[r2SCAN+D4] In5AlN4As2 in P3m1, neutral N vacancy (site 1 of 4), 36-atom cell: average DOS within approximately ±0.4 eV of the Fermi level = 0.190 states/eV per atom
[PBEsol] Ca2IrB in R3m: average DOS within approximately ±0.4 eV of the Fermi level = 0.618 states/eV per atom
[r2SCAN] Pd4Cu in I4/mmm, Zn substituting for Cu, 1 in 5: average DOS within approximately ±0.4 eV of the Fermi level = 1.349 states/eV per atom
[r2SCAN+SOC] cubic YScPd2 in Fm-3m, no. 225, neutral antisite palladium on the yttrium sublattice, 32-atom supercell: average DOS within approximately ±0.4 eV of the Fermi level = 0.593 states/eV per atom
[vdW-DF-cx] trigonal Ti3S5Te in P3m1, no. 156: average DOS within approximately ±0.4 eV of the Fermi level = 0.402 states/eV per atom
[r2SCAN+SOC] cubic Zr3Sn in Pm-3m, no. 221, arsenic substituting for tin, 1/8 substitution: average DOS within approximately ±0.4 eV of the Fermi level = 1.059 states/eV per atom
[r2SCAN] trigonal Au4Ga3Sn3 in P3m1, no. 156: average DOS within approximately ±0.4 eV of the Fermi level = 0.327 states/eV per atom
[r2SCAN] hexagonal HfBC in P-6m2, no. 187: average DOS within approximately ±0.4 eV of the Fermi level = 0.309 states/eV per atom
[r2SCAN] monoclinic Ta2NbW4 in Cm, no. 8, vanadium substituting for tantalum (8-fold site), 1/8 substitution: average DOS within approximately ±0.4 eV of the Fermi level = 0.654 states/eV per atom
[rev-vdW-DF2] Pd5Sn2 in C2/c: average DOS within approximately ±0.4 eV of the Fermi level = 0.388 states/eV per atom
[r2SCAN] orthorhombic Ca2Au3Zn4Sn in C222, no. 21, indium substituting for gold (8-fold site), 1/9 substitution: average DOS within approximately ±0.4 eV of the Fermi level = 0.386 states/eV per atom
[PBEsol] quadruple perovskite Fe4Cu3CdO12, neutral antisite copper on the iron sublattice, 40-atom supercell: average DOS within approximately ±0.4 eV of the Fermi level = 0.488 states/eV per atom, spin polarization P close to the Fermi level = -23.20 %, total spin moment per cell = 16.09 μ_B, max. atomic spin moment ms = 1.900 μ_B
[SCAN+rVV10] rhombohedral Mn6Si3Ge in R3m, no. 160: average DOS within approximately ±0.4 eV of the Fermi level = 0.578 states/eV per atom, spin polarization P close to the Fermi level = -45.16 %, max. atomic spin moment ms = 2.729 μ_B
[HSE06] MgCu8In3 in Cm: average DOS within approximately ±0.4 eV of the Fermi level = 0.296 states/eV per atom
[HSE06] Nb2SnPb3 in Fdd2: average DOS within approximately ±0.4 eV of the Fermi level = 0.435 states/eV per atom, enthalpy of mixing ΔH_mix from the Fddd end members NbSn2 and NbPb2 = 8.484 meV per atom
[r2SCAN] hexagonal CaHf3N4 in P63/mmc, no. 194, niobium substituting for calcium, 1/6 substitution: average DOS within approximately ±0.4 eV of the Fermi level = 0.239 states/eV per atom
[HSE06] monoclinic In5Sn2Bi5 in C2/m, no. 12: average DOS within approximately ±0.4 eV of the Fermi level = 0.451 states/eV per atom
[optB88-vdW] hexagonal Hf2NiAl3 in P63/mmc, no. 194, molybdenum substituting for hafnium, 1/12 substitution: average DOS within approximately ±0.4 eV of the Fermi level = 0.778 states/eV per atom
[r2SCAN] Hf2Ta2GaSi in C2: average DOS within approximately ±0.4 eV of the Fermi level = 0.444 states/eV per atom, shear modulus (VRH average) = 118.8 GPa, VRH Young's modulus = 290.3 GPa, enthalpy of mixing ΔH_mix from the Ima2 end members HfTaGa and HfTaSi = -1.397 meV per atom, ν (Hill average) = 0.222, polycrystalline longitudinal sound velocity = 5.079 km s⁻¹
[r2SCAN+SOC] Mg3IrCu2 in P-3m1: average DOS within approximately ±0.4 eV of the Fermi level = 0.305 states/eV per atom
[PBEsol] CaNb2Ru3 in P4/mmm: average DOS within approximately ±0.4 eV of the Fermi level = 0.629 states/eV per atom, shear modulus (VRH average) = 74.24 GPa, VRH Young's modulus = 191.3 GPa, elastic constant C11 = 306.5 GPa, elastic constant C12 = 100.8 GPa, elastic constant C13 = 89.08 GPa
[rev-vdW-DF2] triclinic AuCu5Sn5Bi in P1, no. 1: average DOS within approximately ±0.4 eV of the Fermi level = 0.376 states/eV per atom
[PBEsol] rhombohedral Y8CN3 in R-3m, no. 166, neutral vacant carbon site, 48-atom supercell: average DOS within approximately ±0.4 eV of the Fermi level = 0.864 states/eV per atom
[HSE06] orthorhombic Ag2CuAl2 in Imm2, no. 44, neutral antisite silver on the aluminum sublattice (next to 2 Ag, 6 Al and 4 Cu), 35-atom supercell: average DOS within approximately ±0.4 eV of the Fermi level = 0.244 states/eV per atom
[rVV10] trigonal Ta2Mo2S3Se5 in P3m1, no. 156: average DOS within approximately ±0.4 eV of the Fermi level = 0.404 states/eV per atom
[rMS-RPBEl] cubic ZrRuCoGa in F-43m, no. 216, neutral vacant gallium site, 32-atom supercell: average DOS within approximately ±0.4 eV of the Fermi level = 0.458 states/eV per atom
[r2SCAN] Y2Pd3RhGe4 in C222, In substituting for Pd (4-fold site), 1 in 9: average DOS within approximately ±0.4 eV of the Fermi level = 0.477 states/eV per atom
[PBEsol] tetragonal Rh3Zn in I4/mmm, no. 139: average DOS within approximately ±0.4 eV of the Fermi level = 0.870 states/eV per atom
[BEEF-vdW] hexagonal La6CoZn2 in P-62m, no. 189, neutral cobalt self-interstitial, 27-atom supercell: average DOS within approximately ±0.4 eV of the Fermi level = 1.195 states/eV per atom
[r2SCAN+SOC] tetragonal Y2IrIn in P4/mmm, no. 123, zinc substituting for indium, 1/8 substitution: average DOS within approximately ±0.4 eV of the Fermi level = 0.528 states/eV per atom
[r2SCAN+SOC] NbO in Pm-3m, Gd substituting for Nb, 1 in 12: average DOS within approximately ±0.4 eV of the Fermi level = 0.301 states/eV per atom, total spin moment per cell = 6.979 μ_B, max. atomic spin moment ms = 6.769 μ_B, largest orbital moment magnitude on any atom = 0.006 μ_B
[r2SCAN] hexagonal Mg2RhGa in P63/mmc, no. 194, silicon substituting for gallium, 1/8 substitution: average DOS within approximately ±0.4 eV of the Fermi level = 0.478 states/eV per atom